crystal	symmetry	case	functional	remark	result
calcium orthostannate	Pbam	W-on-Sn substitution, 1 in every 4 substituted	r²SCAN+rVV10	-	total spin magnetic moment of the cell 1.938 Bohr magnetons; largest single-site spin moment (m_max) 1.000 Bohr magnetons
D03-ordered triiron aluminide	-	neutral O interstitial defect, 32-atom cell, Al-rich growth conditions	PBEsol	-	energy of formation -0.72 eV
WMoSe₂Te₂	Cm	atomically thin sheet, 2 monolayers	r²SCAN+D3(BJ)	doubtful	hole conductivity effective mass (directional harmonic mean) 0.508 m0
L12 TiIr₃	Pm3̄m	Pd-on-Ir substitution, 1 in every 24 substituted	sX-LDA	-	D(E) averaged from about 0.4 eV below to about 0.4 eV above EF 0.521 states/eV per atom